Si<sub>4</sub>O<sub>5</sub>N<sub>2</sub>/Si(001) interface, Si atom (bonded to 2 O at 1.64 to 1.67 Å, 1 N at 1.73 Å and 1 Si at 2.42 Å; 1.5 Å from the defect's centre; 1.5 Å into the amorphous Si4O5N2 from the interface) at an N vacancy (charge 0; spin moment 1 μB; 0.4 Å into the amorphous Si4O5N2 from the interface) in a stack
functional: hybrid DFT (HSE06)
remark: one small model of the interface
ground-state intrinsic atomic orbital charge q<sub>IAO</sub> of Si: 1.27 e

SiO<sub>2</sub> layer on the 4H-SiC(11-20) surface, Si atom (bonded to 2 O at 1.63 to 1.77 Å and 2 C at 1.86 to 1.88 Å; 3.2 Å from the defect's centre; 0.7 Å into the 4H-SiC from the interface) at a Si vacancy (charge +1; spin moment 1 μB; 0.7 Å into the 4H-SiC from the interface) in a stack
functional: hybrid DFT (HSE06)
remark: one small model of the interface; includes a wider rearrangement of the stack; atoms move off their sites
ground-state intrinsic atomic orbital charge q<sub>IAO</sub> of Si: 1.41 e

SiO<sub>2</sub>/Si<sub>0.5</sub>Ge<sub>0.5</sub>(001) system with the in-plane lattice parameter fixed to that of Si, Si atom (bonded to 3 O at 1.62 to 1.65 Å and 1 Si at 2.51 Å; 1.3 Å from the defect's centre; 5.3 Å into the amorphous SiO2 from the interface) at an O vacancy (charge 0; 4.5 Å into the amorphous SiO2 from the interface) in a stack
functional: hybrid DFT (HSE06)
remark: one small model of the interface; the alloy is an ordered stand-in
ground-state intrinsic atomic orbital charge q<sub>IAO</sub> of Si: 1.42 e

Al<sub>2</sub>O<sub>3</sub>/Si(001) interface, Si atom (bonded to 1 H at 1.51 Å, 1 O at 1.67 Å and 2 Si at 2.35 to 2.37 Å; bonded to the added H; 0.5 Å into the Si from the interface) at an O vacancy with added 2 H (charge 0; 0.2 Å into the Si from the interface) in a stack
functional: hybrid DFT (HSE06)
remark: one small model of the interface; includes a wider rearrangement of the stack
ground-state intrinsic atomic orbital charge q<sub>IAO</sub> of Si: 0.68 e

bilayer of a-HfO<sub>2</sub> on top of a-SiO<sub>2</sub>, Si atom (bonded to 4 O at 1.61 to 1.67 Å; 2.6 Å from the defect's centre; 0.2 Å into the amorphous HfO2 from the interface) at interstitial H (charge +1; 0.9 Å into the amorphous SiO2 from the interface) in a stack
functional: hybrid DFT (HSE06)
remark: one small model of the interface
ground-state intrinsic atomic orbital charge q<sub>IAO</sub> of Si: 1.74 e

SiO2 on Si3N4, Si atom (bonded to 4 N at 1.67 to 1.90 Å; 3.3 Å from the defect's centre; 2.4 Å into the amorphous Si3N4 from the interface) at a Si dangling bond (backed by three N) with Al in place of the Si (charge +2; 1.4 Å into the amorphous Si3N4 from the interface) in a stack
functional: hybrid DFT (HSE06)
remark: one small model of the interface; atoms move off their sites
ground-state intrinsic atomic orbital charge q<sub>IAO</sub> of Si: 1.45 e

film of ZrO<sub>2</sub> on SiO<sub>2</sub>-covered Si(001), Si atom (bonded to 3 Si at 2.39 to 2.44 Å; 0.0 Å from the defect's centre; 0.2 Å into the Si from the Si/SiO2 interface at the channel's upper face) at a Si dangling bond (backed by three Si) (charge -1; 0.2 Å into the Si from the Si/SiO2 interface at the channel's upper face) in a stack
functional: hybrid DFT (HSE06)
remark: one small model of the interface
ground-state intrinsic atomic orbital charge q<sub>IAO</sub> of Si: -0.32 e

Si<sub>2</sub>N<sub>2</sub>O/Si(001) interface, Si atom (bonded to 2 N at 1.74 to 1.76 Å and 2 Si at 2.29 to 2.43 Å; 1.0 Å from the defect's centre; 2.6 Å into the amorphous Si2N2O from the interface) at an N vacancy (charge -1; 3.2 Å into the amorphous Si2N2O from the interface) in a stack
functional: hybrid DFT (HSE06)
remark: one small model of the interface
ground-state intrinsic atomic orbital charge q<sub>IAO</sub> of Si: 0.74 e

slab of Al<sub>0.25</sub>Ga<sub>0.75</sub>N with Si<sub>3</sub>N<sub>4</sub>-covered polar faces, Si atom (bonded to 3 N at 1.75 to 1.85 Å and 2 Si at 2.28 to 2.48 Å; 1.3 Å from the defect's centre; 4.7 Å into the amorphous Si3N4 from the interface at the N face (000-1) of Al0.25Ga0.75N) at an N vacancy (charge -1; 5.3 Å into the amorphous Si3N4 from the interface at the N face (000-1) of Al0.25Ga0.75N) in a stack
functional: hybrid DFT (HSE06)
remark: one small model of the interface
ground-state intrinsic atomic orbital charge q<sub>IAO</sub> of Si: 0.90 e

SiO<sub>2</sub>/Si(001) (biaxial strain: 1.5%, compressive), Si atom (bonded to 4 O at 1.60 to 1.62 Å; bonded to the added O; 0.3 Å into the Si from the interface) at interstitial O (charge 0; 0.1 Å into the Si from the interface) in a stack
functional: hybrid DFT (HSE06)
remark: one small model of the interface
ground-state intrinsic atomic orbital charge q<sub>IAO</sub> of Si: 1.80 e

HfO<sub>2</sub> with an interfacial layer of SiO<sub>2</sub> on Si<sub>0.75</sub>Ge<sub>0.25</sub>(001) strained to match silicon, Si atom (bonded to 1 H at 1.47 Å, 2 Si at 2.34 to 2.35 Å and 1 Ge at 2.39 Å; bonded to the added H; 4.6 Å into the Si0.75Ge0.25 from the Si0.75Ge0.25/SiO2 interface at the channel's upper face) at a Si vacancy with added 3 H (charge -1; 3.2 Å into the Si0.75Ge0.25 from the Si0.75Ge0.25/SiO2 interface at the channel's upper face) in a stack
functional: hybrid DFT (HSE06)
remark: one small model of the interface; the alloy is an ordered stand-in
ground-state intrinsic atomic orbital charge q<sub>IAO</sub> of Si: 0.13 e

Si<sub>3</sub>N<sub>4</sub>/Si(001) interface, Si atom (bonded to 4 Si at 2.32 to 2.37 Å; 3.2 Å from the defect's centre; 7.9 Å into the Si from the other interface) at interstitial H (charge +1; 8.3 Å into the Si from the interface) in a stack
functional: hybrid DFT (HSE06)
remark: one small model of the interface
ground-state intrinsic atomic orbital charge q<sub>IAO</sub> of Si: -0.01 e

Si<sub>0.5</sub>Ge<sub>0.5</sub> biaxially strained to match the underlying Si(001) substrate, Si atom (bonded to 1 H at 1.58 Å and 3 Si at 2.33 to 2.34 Å; bonded to the added H; 7.7 Å into the Si from the interface) at interstitial H (charge +1; 6.8 Å into the Si from the interface) in a stack
functional: hybrid DFT (HSE06)
remark: one small model of the interface
ground-state intrinsic atomic orbital charge q<sub>IAO</sub> of Si: 0.23 e